First-principles data

According to HSE06 on r²SCAN+rVV10 geometries, a free-standing (110) film of 4 cation layers cut from polar orthorhombic (Pca21) ZrO2 (polar axis c, bare) (remark: this method missed its lab check; the k-mesh can miss a band edge) has an E_vac − E_VBM(bulk) averaged over both surfaces of 6.81 eV.
At the r²SCAN+rVV10 level, a T-phase (P42/nmc) HfO2 (100) film with 8 layers of metal ions and vacuum on both sides (reference cell for hkl: 3.6 × 3.6 × 5.2 Å, adsorbate loading per face: 1 NH3 per 37 Å²) (remark: not checked against measurements; it may have no barrier to the lower form; sensitive to the arrangement of H; only metastable; the k-mesh can miss a band edge) shows an ionisation energy (mean of both faces) of 5.74 eV, an E_vac − E_CBM averaged over both faces of 1.46 eV and a computed electronic band gap (counting any surface states) of 4.28 eV.
According to HSE06 on r²SCAN+rVV10 geometries, a slab model of the orthorhombic Pca21 Hf0.5Zr0.5O2 (011) surface (free-standing, 7 cation layers) (polar axis: c, ordering: alternate Hf and Zr planes, adsorbates: none) (remark: this method missed its lab check; it may have no barrier to the lower form; only metastable; the k-mesh can miss a band edge) has a depth of the bulk valence band maximum below the vacuum level of the positive polar face of 6.10 eV and a depth of the bulk valence band maximum below the vacuum level of the negative polar face of 8.06 eV.
At the HSE06 on r²SCAN+rVV10 geometries level, a free-standing rock-salt (Fm-3m) GaN(100) slab with 4 cation layers (adsorbate-free) (remark: this method missed its lab check; the k-mesh can miss a band edge) shows an E_vac − E_VBM(bulk) averaged over both surfaces of 5.06 eV.